Computed values

unsupported 8-cation-layer (101) slab cleaved from ferroelectric o-HfO2 (Pca21), c-axis polarization, NH-for-O substitution on both sides of the slab (1 per side, cell area 36 Å²) / LDA on r2SCAN+rVV10 geometries (remark: not checked against measurements) / relative energy of the parent bulk polymorph, referenced to bulk monoclinic P21/c: 48.6 meV per cation
a free-standing (111) film of 3 cation layers cut from non-polar orthorhombic (Pbcn) ZrO2, indexed on a 5.0 × 5.6 × 5.2 Å cell, bare / LDA on r2SCAN+rVV10 geometries (remark: not checked against measurements) / relative energy of the parent bulk polymorph, referenced to bulk monoclinic P21/c: 198.1 meV per cation
unsupported 5-cation-layer (111) slab cleaved from ferroelectric o-Hf0.5Zr0.5O2 (Pca21), 4 HF adsorbed for every 45 Å² of each face, alternately stacked Hf and Zr planes, polar direction parallel to c / r2SCAN on r2SCAN+rVV10 geometries (remark: not checked against measurements) / relative energy of the parent bulk polymorph, referenced to bulk monoclinic P21/c: 54.6 meV per cation